With PBE+D3(BJ), we obtain for AlB₃N₄ in Imm2 (at 4.5 GPa) (remark: doubtful) a mean electron effective mass of 0.75 m_e.